Computed values

- Sr2LaMg in P4mm, No. 99: DFT-r2SCAN unscreened plasma frequency 1.76 eV, rms Fermi velocity ⟨v_F²⟩^(1/2) 2.50 ×10⁵ m/s, ρ_0λ product 46.4 ×10⁻¹⁶ Ω m², lowest plasma frequency ω_p 0.76 eV, maximum Drude plasma frequency 2.08 eV, ρλ along the most favorable axis 34.2 ×10⁻¹⁶ Ω m²
- HgCd(CO3)2 in C2/c, No. 15: r2SCAN shifted to the HSE06 gap n at 589 nm along the indicatrix axis 25° from the crystallographic c axis 1.69, RI at 589 nm (along b) 1.90, refractive index at 589 nm for light polarized at 41° to a 1.97
- Cs2HgGeCl6 in Fm-3m, No. 225: r2SCAN+rVV10 average net Bader charge per Cs atom 0.88 e, average net Bader charge per Hg atom 0.91 e, average net Bader charge per Ge atom 1.22 e, average net Bader charge per Cl atom -0.65 e
- VHP2O7 in P2_1, No. 4: r2SCAN+U E_hull 21 meV per atom, D_calc 2.90 g/cm³
- Zr2B in C2/m, No. 12: DFT-r2SCAN cell volume per atom 17.1 Å^3/atom
- Ca4MgNi3Si8O24 in C2: r2SCAN+U E(VB) − E(VB−1) in the spin channel of the valence-band maximum 0.00 eV
- Tb2Au2In in P4/mbm, No. 127: DFT-r2SCAN density of states at the Fermi level 0.64 per eV per atom
- C16H12K2O6 in P21/c: r2SCAN+rVV10 shifted to the HSE06 gap RI at 589 nm (along b) 1.60, n at 589 nm along the indicatrix axis 30° from the crystallographic c axis 1.79, refractive index at 589 nm for light polarized at 12° to a 1.91
- CuNi5Te8 in F-43m, No. 216: DFT-r2SCAN electronic density of states N(E_F) with SO coupling 0.61 per eV per atom
- mawsonite (Cu6Fe2SnS8): DFT-r2SCAN m_e* (DOS) 2.0 m₀, electron effective density of states (Nc) at room temperature 7.3e+19 cm^-3, energy separation to the next conduction band of the same spin 0.20 eV, opposite-spin CB edge relative to the overall CB minimum 0.27 eV, m_h 0.90 m₀, density of states effective mass of holes 1.2 m₀
- Tl2MgSn2S6 in C2/m, No. 12: r2SCAN+rVV10 shifted to the HSE06 gap calculated onset–gap separation (E_onset − E_gap) 0.70 eV, optical absorption edge at 10 μm⁻¹ (direct transitions only) 2.61 eV, α_direct at λ = 589 nm 0.15 per μm, maximum theoretical PV efficiency for a 0.5-micrometer-thick absorber (direct absorption only) 12.0 %
- BaAg2SiTe3Se in Cm, No. 8: DFT-HSE06 calculated smallest direct gap 0.95 eV, calculated band gap in the presence of spin-orbit coupling 0.96 eV, calculated minimum direct band gap with spin-orbit coupling 0.96 eV
- MgFe2Al9 in P6/mmm: DFT-r2SCAN site-averaged Fe spin moment (incl. induced contributions) 0.78 μ_B
- IrZnIn in Pmmm, No. 47, 193Ir Mössbauer spectrum: DFT-r2SCAN Ir Mössbauer isomer shift with respect to iridium metal -0.77 mm/s
- C32H26N2 in P-1, No. 2: DFT-HSE06 calculated smallest direct gap 3.20 eV, calculated band gap in the presence of spin-orbit coupling 3.18 eV
- LaZrTaIr2 in I-4m2, No. 119: DFT-r2SCAN reflection dip wavelength λ_dip 420 nm, dip reflectance 40 %
- PtSnSe4 in P2/m, No. 10: r2SCAN+rVV10 electron effective mass at 4° from the c axis 0.40 m₀, electron effective mass at 4° from the normal to the bc plane 0.59 m₀, effective mass of electrons along the crystallographic b axis 1.1 m₀
- BaPdGe in P2_13, No. 198: DFT-r2SCAN density of states at the Fermi level 0.22 per eV per atom
- RbNiIO6 in P312, No. 149: DFT-r2SCAN NN Ni–O separation 1.87 Å, NN I–O separation 1.89 Å, NN Rb–O separation 2.86 Å
- Ba3LaO4 in I4/mmm, No. 139: DFT-r2SCAN O 2p electron count per atom (filled states) 5.1, normalized first moment of the occupied O 2p projected density of states about E_F -4.35 eV
- CaPd5Ga7 in Imm2, No. 44: DFT-r2SCAN average net Bader charge per Ca atom 1.42 e, average net Bader charge per Pd atom -0.66 e, average net Bader charge per Ga atom 0.27 e
- YRu2GeP in I4mm, No. 107: DFT-r2SCAN unscreened Drude plasma frequency ħω_p 4.68 eV, minimum unscreened plasma energy over polarizations 3.94 eV, first (lowest) plasmon energy 19.67 eV, solar energy absorption of an opaque layer 50 %, visible light transmittance of a 10 nm film 30 %, hyperbolic bandwidth 0.00 eV
- HfCuAl in P-62m, No. 189: DFT-r2SCAN shear modulus 88.1 GPa, modulus of elasticity 219 GPa, Poisson ratio (ν) 0.24, D_calc 9.28 g/cm³, incompressibility K 142 GPa, A_U 0.36
- CoPtZn2 in P4/mmm, No. 123: DFT-r2SCAN cell volume per atom 13.3 Å^3/atom